First-principles data

Formula; Theory; Remark; Adatom energy at the step bottom relative to the terrace [eV]
stepped Rh(100) surface with a single Ta adatom at a close-packed step; r²SCAN+rVV10; "the program warned about an electronic state; the slab's magnetism may be an artefact"; -0.460
a single Al adatom at a B step (with a triangular microfacet) of Os(0001); DFT (PBEsol); -; -0.799
a single Mn adatom at a B step (with a triangular microfacet) of Pt(111); DFT (PBEsol); -; -0.772
a single Ti adatom at a close-packed step of Ta(110); DFT (PBEsol); functionals disagree on its spin; -1.070
Nb/Al(111) (single adatom, B step, triangular microfacet); RPBE; "a lower site may have been missed; the adatom is metastable, as it's lower once it enters or rearranges the surface; the adatom is partly embedded, or the surface buckles under it"; -1.421
a single Ir adatom at an A step (with a square microfacet) of Ti(0001); DFT (PBEsol); "the adatom is metastable, as it's lower once it enters or rearranges the surface; the program warned about an electronic state"; -0.605
Mn/Ir(111) (single adatom, B step, triangular microfacet); RPBE; -; -0.601
Ag/Mg(0001) (single adatom, B step, triangular microfacet); RPBE; the adatom is metastable, as it's lower once it enters or rearranges the surface; -0.531
Ni/Co(0001) (single adatom, B step, triangular microfacet); r²SCAN+rVV10; -; -0.751
Cr/Au(111) (single adatom, B step, triangular microfacet); DFT (PBEsol); -; -0.770
isolated Pt adatom at the A-type step (square microfacet) of Ru(0001); RPBE; -; -0.976
a single Fe adatom at a close-packed step of Mo(110); DFT (PBEsol); -; -0.542
Al/Re(0001) (single adatom, B step, triangular microfacet); RPBE; -; -0.583
isolated Sn adatom at the A-type step (square microfacet) of Ag(111); RPBE; -; -0.664
stepped W(110) surface with a single In adatom at a close-packed step; RPBE; -; -0.545
Hf/Pd(111) (single adatom, B step, triangular microfacet); DFT (PBEsol); "the adatom is metastable, as it's lower once it enters or rearranges the surface; the program warned about an electronic state"; -1.335
stepped V(110) surface with a single Ir adatom at a close-packed step; DFT (PBEsol); -; -0.753